Formula; Functional; Result
Si jump along O-Si⁴⁺-O around site 25 (Si-O-Si bond angles of 141° and 127°) in Si(110)/SiO₂ interface model D; hybrid DFT (HSE06); "E_f (relative to the atom in c-Si) 3.39 eV; energy after the jump minus energy before 0.776 eV; E_mig 3.05 eV"
oxygen on a monolayer of Li on Pt(111) at +9% strain; PET-MAD (a learned potential); "oxygen adsorption energy (θ = 1/4 ML) -4.20 eV; incremental adsorption energy of O from 1/4 to 1/2 ML coverage -3.67 eV; energy of adsorption of additional oxygen from 1/2 up to 1 monolayer coverage -3.23 eV; ν(O–surface) at 1/4 ML coverage 380 1/cm"
a (10-11) grain boundary in Ru with C in hole 1; LDA (SIESTA, unrelaxed, basis: double-ζ polarised, mesh ang: 28, transmission mesh ang: 130); specific grain boundary resistance 0.6374 fΩ m²
substitutional B on Si site 1 of plane 2, with 4 Si nearest neighbors, in sample 2 of an amorphous Ni₀.₅₀Si₀.₅₀ contact to Si; r2SCAN (VASP, relaxed); "ΔE_seg (bulk reference) -0.314 eV; electron Schottky barrier shift ΔφBn 0.294 eV; dopant-induced volume change -8.28 Å³"
F migration along O-Si⁴⁺-O in a-SiO₂ (charge state -1, model E, site 31, Si-O-Si angles 120° and 120°); hybrid DFT (HSE06); "E_form vs. the atom in crystalline Si and a host of equal charge -4.09 eV; energy after the jump minus energy before -0.279 eV; E_mig 1.87 eV"
C migration along O–Si⁴⁺–O at the Si(110)/SiO₂ interface (model A, site 4, Si–O–Si angles 128° and 177°); r2SCAN (CP2K, relaxed, arrangements: 3, mesh: 1); "E_f (relative to the atom in c-Si) 4.04 eV; energy after the jump minus energy before -0.857 eV"
B_Si impurity at film site 1 in wide sample 4 of the Si/a-Ti₀.₅₀Si₀.₅₀ interface (local coordination 2 Ti + 4 Si); a tunnelling model on HSE06 + SOC; log₁₀[ρc/(Ω cm²)] -8.07
pathway for Ga(CH₃) insertion into the H₃Si-SiH₃ bond; ωB97M-V (Psi4); "reaction energy ΔE -75.19 kJ mol⁻¹; ΔEST of the inserting species 225.22 kJ mol⁻¹"
substitutional Sb on Si site 1 (1 Ni and 3 Si neighbors) in layer 1 of the a-Ni₀.₅₀Si₀.₅₀/Si interface (sample 4); PET-MAD (a learned potential, unrelaxed); ΔE_seg (bulk reference) -0.532 eV
O_ads on Ti/W(110) capped with one monolayer of Al; PET-MAD (a learned potential); "oxygen adsorption energy (θ = 1/4 ML) -5.18 eV; incremental adsorption energy of O from 1/4 to 1/2 ML coverage -5.34 eV; energy of adsorption of additional oxygen from 1/2 up to 1 monolayer coverage -6.14 eV; ν(O–surface) at 1/4 ML coverage 374 1/cm"
B hopping along Si²⁺-O-Si⁴⁺ at a Si(001)/SiO2 interface, model B (across 21: Si-O-Si 150°) at -1.2% strain; hybrid DFT (HSE06); "E_f (relative to the atom in c-Si) 3.31 eV; energy after the jump minus energy before 0.226 eV; E_mig 0.646 eV"
Σ5(210) Cu grain boundary with C at interstitial sites 1 and 2 (2-fold supercell); r2SCAN (VASP, on a learned potential's structure, mesh ang: 24); "ΔE_seg per defect -1.39 eV; boundary energy γ -0.533 J/m^2"
Se for Si in the film (site 13, with 6 Ti and 1 Si as neighbours) at a contact of amorphous Ti0.50Si0.50 on Si, sample 8; HSE06 + SOC; "ΔE_seg (bulk reference) -2.10 eV; electron Schottky barrier shift ΔφBn 0.0394 eV"
Mo Σ11(332) GB (structure II) + S_i (site 2); PET-MAD (a learned potential); "ΔE_seg per defect -3.08 eV; boundary energy γ 1.41 J/m^2; GB excess volume 0.276 Å"
Sb for Si in plane 4 (site 1, with 1 Ge and 3 Si as neighbours) at a contact of amorphous Ti0.33(Si,Ge)0.67 on Si0.5Ge0.5, sample 4; HSE06 + SOC; "ΔE_seg (bulk reference) -0.372 eV; electron Schottky barrier shift ΔφBn -0.685 eV"
molybdenum Σ11(332) boundary hosting carbon in interstitial void no. 1; r2SCAN (our DFT code, relaxing); "ΔE_seg per defect -2.16 eV; boundary energy γ 0.444 J/m^2; GB excess volume 0.394 Å; specific grain boundary resistance 1.034 fΩ m²"